At the GGA-PBEsol level, HfZrC2 (P4/mmm) (-2.4% uniaxial strain along [001]) shows a DOS near EF (about ±0.2 eV) of 0.140 states/eV per atom, an E(ε) − E(0) of 11.78 meV/atom and a uniaxial tensile stress (negative in compression) of -13.00 GPa.
According to GGA-PBEsol, gamma''-FeN (-1.6% uniaxial strain parallel to [110]) has a DOS near EF (about ±0.2 eV) of 0.647 states/eV per atom, an average band velocity magnitude at EF of 3.680 10⁵ m/s, an E(ε) − E(0) of 1.748 meV/atom and a uniaxial tensile stress (negative in compression) of -3.545 GPa.
At the r2SCAN meta-GGA level, hexagonal SnPbLi (No. 194) (remark: doubtful) shows a DOS near EF (about ±0.2 eV) of 0.420 states/eV per atom.
At the GGA-PBEsol level, fluorite-type PtAl2 (Fm-3m) shows a DOS near EF (about ±0.2 eV) of 0.392 states/eV per atom and an average band velocity magnitude at EF of 9.987 10⁵ m/s.
At the GGA-PBEsol level, EuCd2As2 (P-3m1) (remark: doubtful) shows a DOS near EF (about ±0.2 eV) of 0.279 states/eV per atom and a spin polarisation in the vicinity of the Fermi level of 85.66 %.
At the DFT-LDA level, tetragonal CrW2HfN2 (No. 99) shows a DOS near EF (about ±0.2 eV) of 0.346 states/eV per atom.
According to GGA-PBEsol, tetragonal HgPbSeTe (No. 123) (under 4 GPa) has a DOS near EF (about ±0.2 eV) of 0.253 states/eV per atom and an average band velocity magnitude at EF of 7.405 10⁵ m/s.
According to WC, hcp Ni (No. 194) has a DOS near EF (about ±0.2 eV) of 1.968 states/eV per atom, a spin polarisation in the vicinity of the Fermi level of -82.91 % and a largest local magnetic moment (spin contribution) of 0.642 Bohr magnetons. In the lab, Ni (fcc, Fm-3m) shows an ordered moment of 0.6 μB (for Ni, 0 K, neutron diffraction).
At the GGA-PBEsol level, cubic Ni6FeMn (No. 225) shows a DOS near EF (about ±0.2 eV) of 0.795 states/eV per atom, a spin polarisation in the vicinity of the Fermi level of -31.46 % and a largest local magnetic moment (spin contribution) of 3.165 Bohr magnetons.
At the GGA-PBEsol level, RuNiCuAl3 (P3m1) shows a DOS near EF (about ±0.2 eV) of 0.509 states/eV per atom, a ħω_p (directional average) of 5.341 eV, an in-plane Drude plasma frequency of 5.338 eV, an intraband plasma frequency ωp (E ∥ c) of 5.347 eV, a direction-averaged ρλ of 9.507 10⁻¹⁶ Ω m² and a basal-plane resistivity scaling figure of merit (ρ0λ) of 9.427 10⁻¹⁶ Ω m².
According to r2SCAN meta-GGA, tetragonal SnAg3 (No. 139) (remark: doubtful) has a DOS near EF (about ±0.2 eV) of 0.239 states/eV per atom and an average band velocity magnitude at EF of 9.971 10⁵ m/s.
According to GGA-PBEsol, B2 FeCo (No. 221) has a DOS near EF (about ±0.2 eV) of 0.760 states/eV per atom, an average band velocity magnitude at EF of 3.703 10⁵ m/s, a spin polarisation in the vicinity of the Fermi level of -59.31 % and a largest local magnetic moment (spin contribution) of 2.714 Bohr magnetons. Experimentally, it has an ordered moment of 3 μB (CuZn type, for Fe, ordered state).
According to DFT-LDA, monoclinic WTaCN (No. 8) has a DOS near EF (about ±0.2 eV) of 0.103 states/eV per atom.
At the r2SCAN meta-GGA level, tetragonal TaHfC2 (No. 123) (under 15 GPa) shows a DOS near EF (about ±0.2 eV) of 0.242 states/eV per atom.
According to GGA-PBE, Ti3CoPd2Ge3 (Amm2) (+2.25% shear strain between [010] and [001]) has a DOS near EF (about ±0.2 eV) of 0.779 states/eV per atom, an E(ε) − E(0) of 1.698 meV/atom and a tangential stress of 1.590 GPa.
At the GGA-PBE level, monoclinic Mo2TiTa (No. 10) shows a DOS near EF (about ±0.2 eV) of 1.173 states/eV per atom, an average band velocity magnitude at EF of 3.861 10⁵ m/s, a ħω_p (directional average) of 6.576 eV and a direction-averaged ρλ of 5.715 10⁻¹⁶ Ω m².
According to GGA-PBEsol, tetragonal GaPdCo6N2 (No. 123) (shear strain of +3% between the [110] and [001] directions) has a DOS near EF (about ±0.2 eV) of 1.102 states/eV per atom, a spin polarisation in the vicinity of the Fermi level of -52.71 %, a largest local magnetic moment (spin contribution) of 1.397 Bohr magnetons, an E(ε) − E(0) of 2.239 meV/atom and a tangential stress of 2.312 GPa.
According to PW91, rhombohedral Al2Li3 (No. 166) has a DOS near EF (about ±0.2 eV) of 0.196 states/eV per atom.
At the r2SCAN+rVV10 level, tetragonal Al2Cu (No. 139) (in the RuAl2 lattice) shows a DOS near EF (about ±0.2 eV) of 0.393 states/eV per atom and an average band velocity magnitude at EF of 10.29 10⁵ m/s.
At the LDA (VWN) level, Mn3Ge (P63/mmc) (remark: doubtful) shows a DOS near EF (about ±0.2 eV) of 1.280 states/eV per atom and a spin polarisation in the vicinity of the Fermi level of 46.80 %.
According to PW91, orthorhombic MnMo (No. 65) (+1% [100] uniaxial strain, lateral dimensions fixed) has a DOS near EF (about ±0.2 eV) of 0.976 states/eV per atom, an average band velocity magnitude at EF of 4.352 10⁵ m/s, a spin polarisation in the vicinity of the Fermi level of 37.72 % and a largest local magnetic moment (spin contribution) of 1.585 Bohr magnetons.
According to GGA-PBEsol, trigonal PbSiAs2 (No. 156) has a DOS near EF (about ±0.2 eV) of 0.343 states/eV per atom and an average band velocity magnitude at EF of 6.414 10⁵ m/s.
According to GGA-PBEsol, cubic OsSr2NaS6 (No. 225) (under 1.5 GPa) has a DOS near EF (about ±0.2 eV) of 0.836 states/eV per atom.
At the WC level, La2RuAlO6 (I4/m) shows a DOS near EF (about ±0.2 eV) of 0.429 states/eV per atom, a spin polarisation in the vicinity of the Fermi level of -85.24 % and a largest local magnetic moment (spin contribution) of 0.533 Bohr magnetons.